Task: estimate the r²SCAN result for an O atom (bonded to 2 In and 2 Zn; 3.49 Å from the defect) at an O vacancy (charge 0; the missing O was bonded to 1 In, 1 Ga and 1 Zn; nearest metals Zn at 1.5 Å, Ga at 1.7 Å, In at 2.5 Å, In at 3.1 Å and Ga at 3.4 Å) in amorphous indium gallium zinc oxide with an atomic ratio of In:Ga:Zn = 3:2:1 (remark: not checked against measurements; a learned potential made the glass; with the core hole its sign may differ).
Answer: initial-state O 1s core-level shift (CLS) from the mean O binding energy in the defect-free film 0.38 eV and initial-state oxygen 1s core-electron binding energy minus that of the same atom without the defect -0.06 eV